Simulation summary

Q: What does optB86b-vdW give for Fe₃PdB₂ [Fmm2] (remark: doubtful: it includes the strain energy of another functional's geometry)?
A: The heat of formation is -0.15 eV/atom.

Task: estimate the DFT (LDA) result for MgIn₂Se₄ [I4̄2m].
Answer: heat of formation -0.70 eV/atom

Q: What does PET-OMat-S (machine-learned potential) give for MgAl₂Te₄ [P4̄2m]?
A: The heat of formation is -0.57 eV/atom.

Task: estimate the PET-OMAD-S (machine-learned potential) result for NbZr₃C₂N₂ [Cmmm].
Answer: heat of formation -1.40 eV/atom

Task: estimate the rVV10 result for Ti₃S₄Te₂ [P3̄m1].
Answer: heat of formation -1.19 eV/atom

Task: estimate the r2SCAN+D3(BJ)-ATM result for TaMo₇ [Cmmm].
Answer: heat of formation -0.07 eV/atom

Task: estimate the TM result for BeOsSn [I4mm].
Answer: heat of formation -0.05 eV/atom

Task: estimate the DFT (LDA) result for Li₂ZrSe₃ [C2/m] (remark: doubtful: it includes the strain energy of another functional's geometry).
Answer: heat of formation -1.35 eV/atom

Q: What does r2SCAN+rVV10 give for Ni2Ge2STe3 [R3m]?
A: The heat of formation is -0.11 eV/atom.

Q: What does PET-OMat-S (machine-learned potential) give for V₃Zn₆Al₂Ga [C2/m]?
A: The heat of formation is -0.14 eV/atom.

Task: estimate the DFT-PBEsol result for LiNi₂IO₆ [R3].
Answer: heat of formation -0.85 eV/atom

Q: What does DFT (LDA) give for ZrNb₂Si₂C₅ [R3m] (remark: doubtful: it includes the strain energy of another functional's geometry)?
A: The heat of formation is 0.11 eV/atom.

Q: What does DFT-PBEsol give for NbZr₄TiN₆ [P4mm]?
A: The heat of formation is -1.78 eV/atom.

Task: estimate the PET-MAD-S 1.6 (machine-learned potential) result for Sn₂GeC₅ [Pm].
Answer: heat of formation 1.06 eV/atom

Q: What does BEEF-vdW give for Ru₄NiPd₃P₄ [P4̄3m]?
A: The heat of formation is -0.43 eV/atom.

Task: estimate the RPA@r2SCAN result for MgTiIrZn [F4̄3m].
Answer: heat of formation -0.44 eV/atom

Q: What does PET-OMAD-S (machine-learned potential) give for TiTaCu₂ [Fm3̄m]?
A: The heat of formation is 0.09 eV/atom.

Q: What does vdW-DF-C09 give for ScIrRh₆ [Fm3̄m] (remark: doubtful: it includes the strain energy of another functional's geometry)?
A: The heat of formation is -0.39 eV/atom.

Task: estimate the r2SCAN+D3(BJ) result for Ca₃Si₅ [P6̄2m].
Answer: heat of formation -0.45 eV/atom

Q: What does hybrid DFT (HSE06) give for α-AgGaO2 [R-3m] (remark: doubtful: it includes the strain energy of another functional's geometry)?
A: The heat of formation is -1.31 eV/atom.

Q: What does RPA@r2SCAN give for LiHF [C2/m] (remark: doubtful: it includes the strain energy of another functional's geometry)?
A: The heat of formation is -2.05 eV/atom.

Task: estimate the DFT (LDA) result for Ti₂Mo₃WC₃ [P3m1].
Answer: heat of formation -0.40 eV/atom

Q: What does DFT (r2SCAN) give for Li2CN2 [I4/mmm]?
A: The heat of formation is -0.76 eV/atom.

Q: What does DFT (r2SCAN) give for Zn₄SbPN₆ [Cm]?
A: The heat of formation is -0.24 eV/atom.

Q: What does BLYP give for PdPt₅Fe₂ [I4/mmm] (remark: not the ground state; doubtful: it includes the strain energy of another functional's geometry)?
A: The heat of formation is -0.13 eV/atom.

Task: estimate the TM result for CaCl2-type RuO₂ [Pnnm].
Answer: heat of formation -1.07 eV/atom
When RuO2 (P42/mnm) is measured, the formation enthalpy is -72.8 kcal/mol, or -1.05 eV/atom (298 K).

Q: What does vdW-DF-C09 give for LiZn₂GaPb [I4̄m2]?
A: The heat of formation is 0.15 eV/atom.

Q: What does DFT (r2SCAN) give for Ba₄N₂ClI [R3̄m]?
A: The heat of formation is -1.48 eV/atom.

Q: What does r2SCAN+SOC give for VNb₃C₂P₂ [P3m1] (remark: doubtful: it includes the strain energy of another functional's geometry)?
A: The heat of formation is -0.87 eV/atom.

Task: estimate the r2SCAN+D3(BJ) result for SnSi₂P₃ [P1].
Answer: heat of formation -0.08 eV/atom

Q: What does DFT (LDA) give for Be₄IrGa [F4̄3m]?
A: The heat of formation is -0.42 eV/atom.

Q: What does DFT (r2SCAN) give for InGa₄Sb₂P₃ [Cm]?
A: The heat of formation is -0.33 eV/atom.